{"compound": "dimerized silicon (100)-(2×1) whose dimers each carry one hydrogen atom and one OH group, the latter always on the same side of the row", "system": "reaction O-H* + O-Sn(NMe2)3* → (O)2Sn(NMe2)2* + HNMe2 (later ligand exchange; following O-H* + Sn(NMe2)4 → O-Sn(NMe2)3* + HNMe2; the grafted Sn is bonded to one O of the surface), calculated in a cell of 1.18 square nanometers", "method": "rev-vdW-DF2//r2SCAN+rVV10", "remark": "not checked against measurements; may be largely strain", "reaction energy ΔE with the products at infinite separation [eV]": 0.36, "reaction energy to the bound products, pre-desorption [eV]": -0.18, "E_des of the gas-phase product [eV]": 0.54}
{"compound": "reaction Mo(C6H6)2* → Mo(cyclo[CCHCHCHCHCH])(C6H6)* + H* on Mo/Si-terminated tetragonal MoSi2(110)", "method": "optB88-vdW//rev-vdW-DF2", "remark": "this method puts whole depositions too far uphill", "ΔrE for separately adsorbed species [eV]": -1.84}
{"compound": "the reaction Al(C2H5)3F* + ZrF3* → Al(C2H5)2F* + Zr(C2H5)F3* on Al-terminated D023-ZrAl3(110)", "method": "rev-vdW-DF2", "remark": "this method puts whole depositions too far uphill", "ΔrE for separately adsorbed species [eV]": -0.95}
{"compound": "SiCO glass without hydrogen (carbon content 9 at.%, represented by Si42C10O64)", "system": "reaction Si-C + CH3OH → Si-OCH3 + H-C of one molecule with one Si-C bond, Si–C 1.93 Å, one bond taken as typical, target Si linked to 2 O and 2 C, outgoing C linked to 4 Si at 109°/113°/117° to the bond", "method": "r2SCAN on r2SCAN+rVV10 geometries", "remark": "the same calculation in r2SCAN+rVV10 missed its lab check on reaction energies; the glass is a bond-switching model; other bonds change too", "energy of the product minus that of the free molecule plus the empty glass [eV]": -0.09}
{"compound": "amorphous Si3N4 with 4.3 F and 4.3 NH per nm²", "system": "etch step (*N)2(*NH)SiF + HCl(g) → (*N)(*NH)SiClF + *NH (HCl breaking the Si-N back bond (to *N)), at the Si that starts bonded to F at 1.59, N at 1.69, N at 1.80 and N at 1.84 Å, whose 1.80 Å bond breaks, 1.16 nm² cell", "method": "RPBE//r2SCAN+rVV10", "remark": "not checked against measurements; a ligand bridges two atoms, which the equation doesn't show; its edge-sharing tetrahedra may be unusually reactive; one patch of a glass that a learned potential made; one site of one small amorphous model; the surface is metastable, as it has a lower form", "energy of the product state with respect to the non-interacting reactants [eV]": 0.83}
{"compound": "surface step Ru(CH3C(O)CHC(CH2)O)(acac)2* → Ru(acac)2* + CH3C(O)CHC(CH2)O* on the Ru(10-11) surface", "system": "acac: acetylacetonate", "method": "rev-vdW-DF2", "remark": "this method puts whole depositions too far uphill; close to its periodic image, so may depend on the cell's size", "ΔrE for separately adsorbed species [eV]": -0.72}
{"compound": "surface dissociation step SiH3I* + * → SiH2I* + H* on Co/Si-terminated CoSi2(110)", "method": "rev-vdW-DF2", "remark": "not checked against measurements", "ΔrE for separately adsorbed species [eV]": -0.11}
{"compound": "elementary reaction cyclo[C(CH3)(SiCl3)CHCHCHCH]_ads → cyclo[C(CH3)(SiCl2)CHCHCHCH]_ads + Cl_ads over Si-terminated ZrSi2(021) (axis setting c < a < b)", "method": "rev-vdW-DF2", "remark": "not checked against measurements", "ΔrE for separately adsorbed species [eV]": -1.18}
{"compound": "hydrogenated amorphous carbon (a-C:H) with 36% H (modelled as C96H54)", "system": "reaction C=C + HBr → C(Br)-CH of one molecule with one C=C bond, at one 1.34 Å bond picked as typical, with the attacked C bonded to 1 H and 2 C, and the double bond's other C to 3 C at angles of 114° and 123° to the bond", "method": "rev-vdW-DF2 on r2SCAN+rVV10 geometries", "remark": "the same calculation in r2SCAN+rVV10 missed its lab check on reaction energies; the glass is a bond-switching model", "energy of the product minus that of the free molecule plus the empty glass [eV]": 1.34}
{"compound": "reaction Ti(N(CH3)2)Cp(NH)* + H* → TiCp(NH)* + HN(CH3)2* on N/Ti-terminated TiN(100)", "method": "rev-vdW-DF2", "remark": "this method puts whole depositions too far uphill", "ΔrE for separately adsorbed species [eV]": 0.66}
{"compound": "the reaction SiH2F2* → SiH2F* + F* on Si-terminated Mo5Si3(110)", "method": "rev-vdW-DF2", "remark": "not checked against measurements", "ΔrE for separately adsorbed species [eV]": 0.00}
{"compound": "cleavage of CH3CCH2* into CH2CCH2* and H* on Al/Cu-terminated η2-CuAl(001) (setting with b shortest and a longest)", "method": "rev-vdW-DF2", "remark": "not checked against measurements", "ΔrE for separately adsorbed species [eV]": -0.35}